At the vdW-DF-cx level, Mg2Cd2HgSeTe4 (space group Cm, #8) shows a ΔE_mix vs. Imm2 Cd4HgSeTe4 and Imm2 Mg4HgSeTe4 of 0.038 meV atom⁻¹.